Within GW (G0W0@PBEsol), NiAs-type titanium monotelluride (P6_3/mmc) (external pressure of 4.5 GPa) is found to have a calculated band gap of 0.00 eV. KBrCl6 (C2/m) (+3% shear strain between [100] and [010]) was studied in DFT-HSE06 (remark: doubtful: the step to a band edge, which was taken from another method's bands, may not hold here), where its calculated E_g^dir equals 3.124 eV. C2Cl4N3As (Cmcm) (at the lattice parameters of C2Cl4N3P) was studied in r2SCAN+D3(BJ), where its avg. NN distance r_NN equals 1.603 Å and its mean As-site bond distance (CN = 2) equals 1.777 Å. Within HSEsol, Ag6Si (R-3m) is found to have an electronic density of states near the Fermi level (within about 0.2 eV) of 0.226 states/eV per atom. Within r2SCAN+D3(BJ), C6H18N8O6S2 (P-1) (-3.6% biaxial strain in (001), no Poisson relaxation) is found to have an effective mass of electrons of 2.07 mₑ. Within DFT-r2SCAN, Ba2BiPbS6 (P4/mmm) is found to have a R(589 nm) of 20.87 %, a refractive index at 589 nm of 2.198, a refractive index at 193 nm of 1.431 and an extinction coefficient at 193 nm of 1.685. Within DFT-HSE06, Cd4Zn2S3Te3 (Cm) (-0.5% isotropic strain within the (001) plane) is found to have a maximum first-shell bond length around sulfur of 2.584 Å and a (001) out-of-plane strain of 0.388 %. Nb3W6Ta2Mo (Immm) was studied in r2SCAN+SOC, where its electronic density of states near the Fermi level (within about 0.4 eV) equals 0.572 states/eV per atom. Within DFT-r2SCAN, MgIn2SiSe6 (R-3) (at the lattice parameters of MgLa2SiSe6) is found to have a calculated band gap of 0.00 eV. Within MACE-MPA-0 (machine-learned potential), KBiSn2O6 (R3) is found to have a lowest zone-center optical phonon frequency (negative if imaginary) of 107.0 cm^-1. Within TASK, PoPBr (P3m1) is found to have a calculated band gap of 0.69 eV. NiPd2CuSn4 (C2/m) was studied in HISS, where its volume equals 18.7 A^3/atom.